{"compound": "amorphous InGaZnO_x (In/Ga/Zn molar ratio 2/3/1)", "system": "O atom (neighbours Ga at 1.84 Å (which has 4 O), Zn at 2.02 Å (4 O), In at 2.04 Å (5 O)), quenched sample no. 1, free of defects, convolved with a 1 eV broadening function, energies calibrated on the observed peak of ZnO", "method": "LAK with a full core hole on r²SCAN geometries", "remark": "not checked against measurements; a learned potential made the glass", "absolute height of the 1st of 3 peaks in the oxygen K-edge absorption spectrum [Mb]": 0.98, "O K-edge XANES peak height (absolute cross section, 2nd of 3 peaks) [Mb]": 0.58, "O K-edge XANES intensity at the top of peak 3 of 3 (as a cross section) [Mb]": 0.54}
{"compound": "thermal Ni ALD on Ni(111) with (EtCp)2Ni dosed before CH₃OH", "system": "doses: 10 Pa for 2 s then 100 Pa for 10 s, with 5 s purges", "method": "a mean-field microkinetic model on optB88-vdW//rev-vdW-DF2 (worse than guessing on published processes)", "remark": "this model missed its lab check; the model has no sink for the precursor's carbon, so any that stays limits growth; no growth of Ni, with solid C favoured; that may be false, as this functional puts deposition too far uphill", "net number of Ni atoms deposited per unit area per cycle at 100 °C [atoms/nm²]": 0.00, "net number of Ni atoms deposited per unit area per cycle at 200 °C [atoms/nm²]": 0.00, "net number of Ni atoms deposited per unit area per cycle at 300 °C [atoms/nm²]": 0.00, "net number of Ni atoms deposited per unit area per cycle at 400 °C [atoms/nm²]": 0.00}
{"compound": "amorphous-phase Ga₂O₃", "system": "Ga atom (neighbours O at 1.89, 1.90, 1.91, 1.92 and 1.99 Å; nearest metal Ga at 2.76 Å; 4.85 Å from the defect) at an O vacancy holding one H (charge 0; as H on metal; the missing O was bonded to 3 Ga; nearest metals Ga at 2.0 Å, Ga at 2.1 Å, Ga at 2.1 Å, Ga at 3.0 Å and Ga at 3.2 Å)", "method": "DFT-r2SCAN", "remark": "not checked against measurements; a learned potential made the glass; this method's Ga and In couplings were 30 to 70% too small in two measured radicals; the isotropic part lacks core polarization; this form is never the stable one in HSE06", "a_iso for ⁶⁹Ga [MHz]": 48.0, "principal hyperfine parameter Aii(⁶⁹Ga), smallest by absolute value [MHz]": 42.3, "intermediate-magnitude ⁶⁹Ga A-tensor principal component [MHz]": 42.6, "⁶⁹Ga hyperfine tensor eigenvalue of greatest magnitude [MHz]": 59.1}
{"compound": "interstitial H in amorphous In-Ge oxide (In:Ge = 5:1)", "system": "155-atom sample no. 1, Fermi level at the conduction band minimum, against ½H2", "method": "HISS", "remark": "a learned potential made the glass; the activation energy is too high, to judge by measurements on In-Ga-Zn oxides", "E_form,min + E_mig (long-range), charge +1 [eV]": 0.25}
{"compound": "amorphous SiO2 with 4.1 OH per nm²", "system": "band of the antisymmetric N-C stretch of CH3 bonded to N (mixed with the rock of CH3 bonded to N; one mode per cell) at the reacting site after the step O-H* + O-Hf(C5H5)(NMe2)2* → (O)2Hf(C5H5)(NMe2)* + HNMe2 (earlier: HfCp(NMe2)3 binds at O-H and loses NMe2 as HNMe2), 1.5 nm² cell", "method": "r²SCAN+rVV10", "remark": "one small patch, and a learned potential made the glass; the product may have lower forms", "weight of the assigned motion in the band [%]": 59}
{"compound": "orthorhombic Hf₀.₅Zr₀.₅O₂(100)/amorphous SiO₂ stack", "system": "O atom (bonded to 1 Si at 1.59 Å and 1 Hf at 2.03 Å with an angle of 100°; 4.5 Å from the defect's centre; 0.8 Å into the amorphous SiO2 from the interface) at an O vacancy (charge 0; 0.4 Å into the orthorhombic Hf0.5Zr0.5O2 from the interface) in a stack", "method": "r²SCAN ΔSCF on HSE06 geometries", "remark": "atoms' shifts narrowly missed their lab check; one small model of the interface; the alloy is an ordered stand-in", "O 1s BE shift vs. the same atom without the defect [eV]": -0.02}
{"compound": "clean Ru(0001) single-crystal surface", "system": "ordered monolayer of the carboxylic acid C8H8O2 (R-COOH → RCOO* + ½ H2, R = benzyl), surface density 3.97 molecules per nm², 2 in each cell", "method": "optB88-vdW on rev-vdW-DF2 geometries", "remark": "not checked against measurements; noisy by about 0.05 eV", "φ (uncoated substrate) [eV]": 5.32}
{"compound": "H/Ge(111) at a coverage of one H on every top-layer Ge atom", "system": "etch step (*Ge)SiF3 + H2O(g) → *GeH + SiF3(OH)(g) (H2O breaking the last Si-Ge back bond), simulation box with 1.25 nm² in-plane area", "method": "r²SCAN+rVV10", "remark": "this method missed its lab check on barriers", "activation energy Ea with respect to the adsorbed reactant state [eV]": 1.33, "energy of the transition state with respect to the infinitely separated reactants [eV]": 1.09, "transition-state energy relative to the adsorbed products [eV]": 2.11, "maximum energy increase from any state to any later state along the reaction path, counting desorption [eV]": 1.33}
{"compound": "OH-terminated amorphous HfO₂ (6.7 OH nm⁻²)", "system": "adsorbed product of the step O-H* + TaCl5 → O-TaCl4* + HCl, θ = 0.84 nm⁻²", "method": "r²SCAN on r²SCAN+rVV10 geometries", "remark": "one small patch, and a learned potential made the glass; the product may have lower forms", "vacuum-level shift upon adsorption (vs. the adsorbate-free surface) [eV]": 1.21}
{"compound": "reaction Rh(cyclo[CH2CH2CHCHCH2CHCHCH])(acac)* → Rh(acac)* + cyclo[CH2CH2CHCHCH2CHCHCH]* on Rh(100)", "system": "acac: acetylacetonate", "method": "r²SCAN+rVV10//rev-vdW-DF2", "remark": "this method puts whole depositions too far uphill", "reaction energy with each species adsorbed separately [eV]": -0.30}
{"compound": "the reaction SiH2I2* → SiHI2* + H* on Si-terminated CoSi2(111) precovered with 6.3 I per nm²", "system": "1.12 nm² cell", "method": "harmonic transition-state theory on RPBE//rev-vdW-DF2", "remark": "the layer has a lower arrangement that the search missed", "log₁₀ of the reaction probability per gas-surface collision at 300 °C, without blocking by the layer": -19.3}
{"compound": "clean Ta(110) single-crystal surface", "system": "ordered monolayer of the carboxylic acid C13H26O2 (R-COOH → RCOO* + ½ H2, R = dodecyl)", "method": "rev-vdW-DF2", "remark": "not checked against measurements; a small difference, which magnifies errors; at one density or more, a carboxylate has bent over, and binds through its carbon too", "grafting energy per additional molecule between grafting densities of 3.72 and 4.35 nm⁻² (negative = favourable) [eV]": -3.1, "grafting energy per additional molecule between grafting densities of 4.35 and 5.21 nm⁻² (negative = favourable) [eV]": -3.2}
{"compound": "a-InGaZnO₄ (6.9 OH/nm²)", "system": "band of the bend of OH bonded to Ga (the lower in wavenumber of 2 such; one mode per cell) at the reacting site before the step O-GaMe2* + H2O → O-GaMe(OH)* + CH4 (earlier: GaMe3 binds at O-H and loses Me as CH4), computational cell 1.2 nm² in area", "method": "DFT-PBEsol", "remark": "not checked against measurements; one small patch, and a learned potential made the glass; noisy force constants; rough, from few k-points", "per-cell infrared absorption intensity summed over x and y in the surface plane [km/mol]": 84}
{"compound": "gallium arsenide (GaAs)", "system": "(As(Ga) + Cu(Ga)) complex, lowest-energy configuration for each charge state", "method": "DFT-HSE06", "lowest eigenvalue of the elastic dipole tensor in charge state +1, with the Fermi level at the VBM (positive for lattice expansion) [eV]": -4.6, "middle principal elastic dipole moment at charge +1, Fermi level at VBM (sign convention: positive expands the crystal) [eV]": 1.3, "highest principal component of the elastic dipole tensor, P_max (charge state +1, Fermi level at the valence band maximum, positive for expansion of the host) [eV]": 2.0}
{"compound": "the gas-phase protolysis Pt(acac)2 + HN(CH3)2 → Pt(N(CH3)2)(acac) + Hacac", "system": "Hacac: acetylacetone (enol), acac: acetylacetonate", "method": "transition-state theory with Eckart tunneling on r²SCAN-D4//ωB97X-D3(BJ)", "remark": "the same calculation in ωB97M-V missed its lab check on rates", "log₁₀ of the second-order rate constant (cm³ molecule⁻¹ s⁻¹) in the infinite-pressure limit at 100 °C": -27.6, "log₁₀ of the second-order rate constant (cm³ molecule⁻¹ s⁻¹) in the infinite-pressure limit at 200 °C": -24.8, "log₁₀ of the second-order rate constant (cm³ molecule⁻¹ s⁻¹) in the infinite-pressure limit at 300 °C": -23.0, "log₁₀ of the second-order rate constant (cm³ molecule⁻¹ s⁻¹) in the infinite-pressure limit at 400 °C": -21.6}
{"compound": "wurtzite AlN", "space_group": "P63mc", "system": "Sc on Al's site next to interstitial H, charge 0, spin 1/2, about Cs symmetry, nucleus: Al with 4 N at 1.87 to 1.89 Å, 3.98 Å from the atom with the most spin", "method": "DFT-HSE06", "remark": "this charge is never the stable one; the isotropic part lacks core polarization", "smallest-magnitude principal value of the ²⁷Al hyperfine tensor [MHz]": 22.2, "principal ²⁷Al hyperfine coupling of second-largest magnitude [MHz]": 22.3, "largest-magnitude principal value of the ²⁷Al hyperfine tensor [MHz]": 30.0}